optB88-vdW//rev-vdW-DF2 run on the reaction CH3CH(CH3)OH* → CH3CH(CH3)O* + H* on Ru(0001) precovered with 2.5 acac per nm², 1.59 nm² cell, acac: acetylacetonate (remark: the same calculation in rev-vdW-DF2 missed its lab check on clean surfaces' barriers; the barrier may be too high, as the path starts above the reactants' lowest state; any barrier to entering the layer is left out) finished: energy of the transition state relative to the gas-phase reactant = -0.22 eV